Calculations on Ta3WMo2 (P4/mmm) with DFT-r2SCAN yield a ⟨q_Bader⟩(Ta) of 0.61 e, a ⟨q_Bader⟩(W) of -0.73 e and a ⟨q_Bader⟩(Mo) of -0.55 e.
With DFT-r2SCAN, we obtain for GdYRu2Si4 (#6) a free-carrier plasma frequency of 3.68 eV, a Fermi velocity vF (rms) of 4.84 ×10⁵ m/s, a product of electrical resistivity ρ and carrier mean free path λ of 19.8 ×10⁻¹⁶ Ω m², a ħω_p,min of 2.79 eV, a largest principal plasma frequency of 4.18 eV and a ρλ along the most favorable axis of 15.6 ×10⁻¹⁶ Ω m².
Calculations on NiCuSn4 (#123) with DFT-r2SCAN yield a C11 of 113 GPa, a C12 of 78.9 GPa, a C13 of 56.6 GPa, a C33 of 132 GPa, a C44 of 17.7 GPa and a C66 of 38.0 GPa.
Calculations on GdPuMn2As2O2 (#99) with DFT-r2SCAN yield a free-carrier plasma frequency of 0.26 eV, a Fermi velocity vF (rms) of 0.77 ×10⁵ m/s, a product of electrical resistivity ρ and carrier mean free path λ of 684 ×10⁻¹⁶ Ω m², a ħω_p,min of 0.09 eV, a largest principal plasma frequency of 0.31 eV and a ρλ along the most favorable axis of 494 ×10⁻¹⁶ Ω m².
Calculations on BaCo2(PO4)2 (#147) with r2SCAN+U yield a magnetic moment of 0.00 μB/atom.
With DFT-r2SCAN, we obtain for CaGaGe (#12) a distance between the nearest gallium and germanium atoms of 2.57 angstrom and a distance between the nearest calcium and germanium atoms of 2.97 angstrom.
Calculations on Bi2O2S (Pnnm) with DFT-r2SCAN yield a K/G of 1.90, a longitudinal wave velocity of 3.31 km/s, a transverse sound velocity of 1.84 km/s, an average sound velocity of 2.05 km/s, a Debye temperature of 233 K and a κ_min of 0.57 W m⁻¹ K⁻¹.
Calculations on CaAgAlF6 (P-31c) with r2SCAN shifted to the HSE06 gap yield a real part of the refractive index at 589 nm with the electric field perpendicular to c of 1.47 and a nc(589 nm) of 1.45.
With DFT-r2SCAN, we obtain for Cu2In2Sn (#15) an unscreened Drude plasma energy of 5.67 eV, a smallest principal value of unscreened ħω_p of 4.97 eV, an energy of the lowest plasmon mode of 12.22 eV, a negative of the ratio of the real to the imaginary part of the permittivity at 633 nm of 0.95, an absorptance averaged over the solar spectrum in the opaque limit of 22 % and a visible light transmittance of a 10 nm film of 14 %.
With r2SCAN+rVV10 shifted to the HSE06 gap, we obtain for Tb3YS6 (#148) (remark: 4f levels left out) a direct absorption onset at α = 1 μm⁻¹ of 3.72 eV, a computed absorption onset relative to the band gap of 0.14 eV, a direct absorption onset at α = 10 μm⁻¹ of 4.00 eV, a direct contribution to the absorption coefficient at 589 nm of 0.00 per μm and an ideal solar cell efficiency for a 0.5 μm thick absorber with direct absorption only of 0.6 %.
With DFT-r2SCAN, we obtain for RbKGa3 (#139) a n(Ga 4p) per atom summed over filled states of 2.3 and an occupied Ga 4p band center relative to the valence band maximum of -2.70 eV.
Calculations on Ti4Zn2O (#227) with DFT-r2SCAN yield a perceptual lightness L* of 78, a CIE a* of -1, a CIELAB b* of -1 and a chroma in the CIE L*a*b* colour space of 2.
With DFT-r2SCAN, we obtain for the Mössbauer hyperfine parameters of 119Sn in ordered Hf0.5Zr1.5SnC (#156) an average Mössbauer isomer shift (IS) referenced to CaSnO3 or SnO2 of 2.05 mm/s.
Calculations on La5Zn2Bi (#140) with DFT-r2SCAN yield an atomic volume of 31.5 Å3/atom.
Calculations on KTl2AsCl6 (#148) with r2SCAN+rVV10 shifted to the HSE06 gap yield a direct absorption onset at α = 1 μm⁻¹ of 4.43 eV, a computed absorption onset relative to the band gap of 0.22 eV, a direct absorption onset at α = 10 μm⁻¹ of 4.46 eV, a direct contribution to the absorption coefficient at 589 nm of 0.00 per μm and an ideal solar cell efficiency for a 0.5 μm thick absorber with direct absorption only of 0.0 %.
With r2SCAN+U, we obtain for Mn3TiO8 (P63mc) a computed electronic band gap of 2.17 eV.